Computed values

[optB86b-vdW] Al4SnAs2Se (space group I-42m): me* = 0.13 m_e
[LDA] Mg2IrCu3 (space group R-3m): formation energy per atom = -0.21 eV/atom
[PBEsol] InAlBi2 (space group R3m) (remark: without LO-TO splitting): highest phonon wavenumber at q = 0 (without LO–TO splitting) = 279 1/cm
[r2SCAN+D3(BJ)-ATM] K2PdS2 (space group Cmc21) (remark: doubtful): mh* (harmonic average over directions) = 1.576 m_e
[r2SCAN] AlB4N5 (space group I-4): average volume per atom = 6.7 A^3/atom
[LDA] VPtSSe3 (space group Pm): magnetic moment per atom = 0.15 μB/atom
[mBEEF] Hf3TiPd2 (space group P4mm): average volume per atom = 18.0 A^3/atom
[r2SCAN] MgYRhCu (space group F-43m): formation energy per atom = -0.41 eV/atom
[HSE06] BaCaSr2Au8 (space group C2/m): theoretical energy band gap = 0.00 eV
[r2SCAN] Na2YScS4 (space group P-3m1): average volume per atom = 21.6 A^3/atom
[r2SCAN] Ge6SSe4Te (space group P3m1) (remark: doubtful: it relaxed to a cell whose proportions differ from the given one's by over 8%): lowest ω_opt(Γ) (< 0 if imaginary) = 30.98 1/cm, directionally averaged lattice thermal conductivity κL at 300 K = 1.438 W/m-K, 300 K lattice thermal conductivity (LTC) transverse to the c axis = 1.806 W/m-K, lattice thermal conductivity parallel to c (300 K) = 0.701 W/m-K, mean phonon thermal conductivity κph at 300 K, excluding phonon-isotope scattering = 1.450 W/m-K
[PBEsol] Ag2BrCl (space group Cmmm): average volume per atom = 28.4 A^3/atom
[PBEsol] SrAg2Se2 (space group I4/mmm): theoretical min. direct gap = 0.564 eV
[PET-OMat-S (machine-learned potential)] Ag2AlBS4 (space group I-4): modulus of rigidity (Hill average) = 21.08 GPa, modulus of elasticity (Hill average) = 57.86 GPa, elastic stiffness constant C11 = 103.8 GPa, elastic stiffness constant C12 = 63.34 GPa, elastic stiffness constant C13 = 64.06 GPa, elastic stiffness constant C33 = 90.19 GPa
[r2SCAN] GaAlNSb (space group Pmn21) (remark: doubtful: it relaxed to a cell whose proportions differ from the given one's by over 8%): formation energy per atom = -0.20 eV/atom
[PBEsol] LaYGa2Si2 (space group P-3m1), keeping the LaYGa2Al2 lattice: density of states within about 0.2 eV of the Fermi energy = 0.338 states/eV per atom, ħω_p (directional average) = 3.298 eV, bare in-plane plasma frequency ωp,ab = 3.490 eV, bare c-axis plasma frequency ωp,c = 2.876 eV, ⟨ρλ⟩ (orientational average) = 25.49 10⁻¹⁶ Ω m², product of resistivity and electron mean free path in the ab plane = 23.59 10⁻¹⁶ Ω m²
[r2SCAN+rVV10] β-TiBr3 (space group P63/mcm), under an applied pressure of 3 GPa (remark: doubtful: the k-mesh, or the interpolation on it, may be too coarse): density of states within about 0.2 eV of the Fermi energy = 0.630 states/eV per atom, spin polarization ratio near the Fermi energy = 52.11 %, maximum local spin moment = 0.129 μ_B
[optB88-vdW] NiAs-type IrSn (space group P63/mmc), +1.5% biaxial strain in the (11-20) plane (remark: without LO-TO splitting): highest phonon wavenumber at q = 0 (without LO–TO splitting) = 163 1/cm
[vdW-DF3-opt1] Cd2Hg2SeTe3 (space group P3m1): formation energy per atom = -0.26 eV/atom
[r2SCAN] Cu (space group Fm-3m), +3.6% shear strain between [001] and [110]: bulk resistivity at room temperature = 1.7 uOhm cm; vs experimental value: unstrained Cu (fcc, Fm-3m): resistivity = 1.7 μΩ cm (bulk)
[PBEsol] Ca2HfZrSbP3 (space group Pm), ε_biax = -0.5% in the (001) plane: average volume per atom = 21.8 A^3/atom
[PET-MAD-S 1.6 (machine-learned potential)] In2AlP2As (space group P3m1) (remark: without LO-TO splitting): highest phonon wavenumber at q = 0 (without LO–TO splitting) = 421 1/cm
[MS0] Pb2Zn2BiSbF2 (space group P4mm): formation energy per atom = -0.75 eV/atom
[MACE-MPA-0 (machine-learned potential)] Pt2CdCu (space group P4/mmm): incompressibility = 162 GPa
[PET-MAD-S 1.6 (machine-learned potential)] Sr2CdSb2 (space group Cmc21), under uniaxial strain of -1% in the [001] direction: average volume per atom = 33.6 A^3/atom
[r2SCAN] VCo3Al2 (space group P4/mmm): formation energy per atom = -0.42 eV/atom
[r2SCAN] CdZnHg2STe3 (space group Amm2): average volume per atom = 31.1 A^3/atom
[SOGGA] CsKIn2O2 (space group Cm) (remark: doubtful): mean clamped-ion dielectric constant = 5.946, static refractive index n(0) averaged over directions = 2.438
[TM] YAgPb2S4 (space group P2/m): formation energy per atom = -0.95 eV/atom
[DD-r2SCANH] Li2Ag2TiS4 (space group I-42m): theoretical energy band gap = 2.92 eV
[evGW@r2SCAN] Na4BaBi2 (space group R-3m): theoretical energy band gap = 0.96 eV
[r2SCAN] B1 MgSe, under uniaxial strain of +1.2% in the [001] direction: strain energy per atom = 0.944 meV/atom, σ_uniaxial (tensile > 0) = 1.207 GPa